First-principles data

BaHgS$_{2}$ (R$\bar{3}$m) was studied in PBEsol, where its hole mass (harmonic mean over directions) equals 0.799 m_e, its shear modulus (Hill average) equals 2.97 GPa, its Young's modulus (Hill average) equals 8.61 GPa, its elastic constant C11 equals 29.98 GPa and its elastic constant C12 equals 20.67 GPa.
Within PBEsol, Pb$_{4}$S$_{2}$SeTe (R3m) (remark: doubtful) is found to have a hole mass (harmonic mean over directions) of 0.106 m_e.
Within TASK, AlIn3S4Se2 (Cm) (remark: doubtful) is found to have a hole mass (harmonic mean over directions) of 1.191 m_e.
Within r2SCAN+D3(BJ), ZrTiS4Br3Cl (P1) is found to have a hole mass (harmonic mean over directions) of 1.850 m_e, a highest zone-centre vibration of the computed cell of 576.9 cm⁻¹ and an energy of mixing from Zr2S4Br3Cl and Ti2S4Br3Cl in the P1 structure of 4.984 meV/atom.
Within HSE06, CsYIn$_{2}$BrCl$_{5}$ (P1) is found to have a hole mass (harmonic mean over directions) of 2.288 m_e, a shear modulus (Hill average) of 2.34 GPa, a Young's modulus (Hill average) of 6.30 GPa, a highest zone-centre vibration of the computed cell of 250.0 cm⁻¹, an energy of mixing from CsYIn2Cl6 and CsYIn2Br6 in the R3 structure of -2.191 meV/atom and a Poisson's ratio (Hill average) of 0.346.
PbHg$_{2}$MgTeS$_{3}$ (P1) was studied in r2SCAN (remark: doubtful), where its hole mass (harmonic mean over directions) equals 1.175 m_e.
Within mTASK, YScIn$_{2}$N$_{4}$ (P$\bar{4}$2m) is found to have a hole mass (harmonic mean over directions) of 0.921 m_e.
Within HSE06, B$_{5}$N$_{2}$P$_{2}$As (Cm) (remark: doubtful) is found to have a hole mass (harmonic mean over directions) of 0.328 m_e.
Ba$_{2}$CaCdC$_{4}$O$_{12}$ (Pm) was studied in PBEsol+D3(BJ) (remark: doubtful), where its hole mass (harmonic mean over directions) equals 2.696 m_e.
GaNbO4 (Pnc2) was studied in optPBE-vdW (remark: doubtful), where its hole mass (harmonic mean over directions) equals 2.567 m_e.
Within r2SCAN+D3(BJ), BiInSb$_{2}$S$_{6}$ (Cm) is found to have a hole mass (harmonic mean over directions) of 0.736 m_e.
Ca$_{2}$CdBr$_{6}$ (C2/m) was studied in HLE17, where its hole mass (harmonic mean over directions) equals 1.279 m_e.
AgCuCdGeS4 (I-4) was studied in SOGGA, where its hole mass (harmonic mean over directions) equals 0.227 m_e.
Within AM05, InAlBP$_{3}$ (Cm) is found to have a hole mass (harmonic mean over directions) of 0.274 m_e.
Sr2SiO4 (P21/m) was studied in r2SCAN+rVV10 (remark: doubtful), where its hole mass (harmonic mean over directions) equals 3.285 m_e.
Within HLE16, Cs$_{2}$TlCl$_{5}$ (I4mm) is found to have a hole mass (harmonic mean over directions) of 3.301 m_e.